DFT results

When orthorhombic B2N3Nd3 (space group #65) is calculated with DFT (r2SCAN), the volume is 14.3 Å³/atom. When ScNiH4 (space group Cmc21) is calculated with r²SCAN with the coupling to phonons, the Sommerfeld coefficient γ in r2SCAN, with any correction for spin-orbit coupling is 3.24 mJ/(mol K²). We ran r²SCAN+U+rVV10 on MnCr2O4 (space group Fd-3m) and found that its formation energy is -2.34 eV/atom. We ran PBEsol, with HSE06's band energies on GaAl3N4 (space group Pm) and found that its size of the Seebeck coefficient with 10¹⁸ electrons per cm³, by that model is 300 μV/K and its electrons' density-of-states mass on HSE06's bands is 0.29 mₑ. We ran AMSET (on r²SCAN's bands) on ScSb3Te6 (space group R-3m) and found that its mobility of electrons in the photodiode is 59.4 cm²/(V s) and its mobility of holes in the photodiode is 63.1 cm²/(V s). Experimentally, SrO2 (I4/mmm) has a density of 4.78 g/cm³. We ran DFT (r2SCAN) on tetragonal strontium dioxide (SrO2) (space group #139) and found that its density is 4.75 g/cm³ and its cohesive energy is 4.58 eV/atom. When tetragonal AgAsIn2Te2 (space group #119) is calculated with Boltzmann equation in r²SCAN+rVV10, the share of the lattice thermal conductivity that is tunnelling between modes at 300 K by the Boltzmann equation in r2SCAN is 4.24 %, the ratio of the best direction's lattice thermal conductivity to the worst's at 300 K by the Boltzmann equation in r2SCAN is 1.82, the lattice thermal conductivity in its worst direction at 300 K by the Boltzmann equation in r2SCAN is 1.26 W/(m K), the mean width of the phonons, as a share of their frequency, at 300 K by the Boltzmann equation in r2SCAN is 4.79 %, the mean lattice thermal conductivity at 300 K by the Boltzmann equation in r2SCAN is 1.96 W/(m K) and the mean lattice thermal conductivity in r2SCAN with dispersion forces at 300 K in grains of 20 nm is 0.930 W/(m K). We ran hybrid DFT (HSE06) on orthorhombic magnesium ditantalate (MgTa2O6) (space group #60) and found that its formation energy is -2.97 eV/atom. We ran DFT (r2SCAN) on BaZnO2 (space group P3121) and found that its static dielectric constant is 13.6. We ran DFT (r2SCAN) on a (001)-oriented surface of monoclinic K4O5Os (space group #5) and found that its ionization potential is 1.27 eV. We ran r²SCAN+rVV10 on hexagonal RbTe2Y (space group #194) and found that its lattice thermal conductivity in its best direction at 300 K by the Boltzmann equation in r2SCAN is 3.10 W/(m K). When hexagonal CaLaP2Pt2 (space group #187) (spin-orbit: if heavy) is calculated with the bands' velocities (r²SCAN, with PBEsol's spin-orbit correction), the plasma energy in r2SCAN, with any correction for spin-orbit coupling is 4.06 eV.